Hf8V (I4/mmm) / GGA-PBEsol / volume 20 Å³/atom
HgInGa4S8 (P-42m) / r2SCAN meta-GGA / density 4.303 g/cc / average nearest-neighbor distance 2.348 Å / unit cell dimension a 5.226 Å / c-axis lattice parameter 12.02 Å / ⟨dNN⟩ (S site, 3-fold coordination) 2.408 Å